rMS-RPBEl predicts that YScPdCu (Amm2, #38) has an electronic density of states near the Fermi level (within about 0.2 eV) of 0.682 states/eV per atom and an average band velocity magnitude at E_F of 3.824 10⁵ m/s. rev-vdW-DF2 gives Lu (P6_3/mmc, #194) (+3% biaxial strain in the (11-20) plane, other dimensions held) an electronic density of states near the Fermi level (within about 0.2 eV) of 1.790 states/eV per atom, an average band velocity magnitude at E_F of 2.792 10⁵ m/s, a strain energy E_s of 14.41 meV per atom and an avg. in-plane stress (+ = tension) of 3.264 GPa. HSE06 predicts that Mn2FeIn (P4/mmm, #123) (remark: doubtful: this method may have relaxed the cell to another structure than the given one) has an electronic density of states near the Fermi level (within about 0.2 eV) of 0.271 states/eV per atom, a spin polarization near E_F of -11.11 %, a VRH shear modulus G of 49.97 GPa, an aggregate Young's modulus Y (VRH) of 124.6 GPa, an elastic modulus C11 of 126.4 GPa and an elastic modulus C12 of 45.45 GPa. r²SCAN+D3(BJ)-ATM+SOC gives TiNb2Sn (P4_2/mmc, #131) an electronic density of states near the Fermi level (within about 0.2 eV) of 1.488 states/eV per atom. r²SCAN predicts that IrSnTe4 (C2/m) (+4.5% uniaxial strain along [001]) has an electronic density of states near the Fermi level (within about 0.2 eV) of 0.431 states/eV per atom, a strain energy E_s of 15.40 meV per atom and a σ (uniaxial, tension positive) of 3.837 GPa. HSE12s gives WSi3C4 (Amm2, #38) (-3% biaxial strain in the (001) plane) an electronic density of states near the Fermi level (within about 0.2 eV) of 0.129 states/eV per atom, a strain energy E_s of 25.83 meV per atom and an avg. in-plane stress (+ = tension) of -13.04 GPa. r²SCAN+D3(BJ)+SOC gives TaMoSSe3 (P3m1, #156) an electronic density of states near the Fermi level (within about 0.2 eV) of 0.366 states/eV per atom. HSE06 gives Cu2InMnSe4 (I-42m, #121) an electronic density of states near the Fermi level (within about 0.2 eV) of 0.329 states/eV per atom, a spin polarization near E_F of 98.93 % and a maximum local spin moment of 4.434 μB.